Formula, Symmetry, Functional, States at the Fermi level [per eV per atom]
Sc6Pd5Ga, "Cmmm, orthorhombic", r²SCAN, 0.63